According to MACE-MPA-0 (machine-learned potential), CoPt3 (space group #166) has a formation energy of -0.1 eV per atom.

At the mBEEF level, GeSi8C (space group R3m) (remark: doubtful: it includes the strain energy of another functional's geometry) shows a formation energy of 0.2 eV per atom.

According to optPBE-vdW, Sr2UCu2S5 (space group C2/m) (remark: doubtful: it includes the strain energy of another functional's geometry) has a formation energy of -1.5 eV per atom.

At the PBEsol level, Nb4W2SiGe3 (space group #38) shows a formation energy of -0.3 eV per atom.

At the r2SCAN level, CoPt4Zn (space group #123) (remark: doubtful: it includes the strain energy of another functional's geometry) shows a formation energy of -0.3 eV per atom.

According to TM, Fe2Rh4Pt3 (space group C2/m) (remark: not the ground state; doubtful: it includes the strain energy of another functional's geometry) has a formation energy of -0.1 eV per atom.

At the r²SCAN+D3(BJ) level, Hg3Zn2Te5 (space group Imm2) shows a formation energy of -0.3 eV per atom.

According to r2SCAN, Sc6Sn2O (space group #225) has a formation energy of -1.1 eV per atom.

According to PET-MAD-S 1.6 (machine-learned potential), Ca4Pd3AuAl4Ge4 (space group #160) has a formation energy of -0.6 eV per atom.

At the HSE06 level, a nanosheet of YCuMnTe3 (space group #63) (thickness 1 layer) (remark: doubtful: it includes the strain energy of another functional's geometry) shows a formation energy of -0.9 eV per atom.

At the TM level, Ta2NbP3 (space group #155) (remark: doubtful: it includes the strain energy of another functional's geometry) shows a formation energy of -1.0 eV per atom.

At the PBEsol level, BeAg2SiSe4 (space group #82) shows a formation energy of -0.4 eV per atom.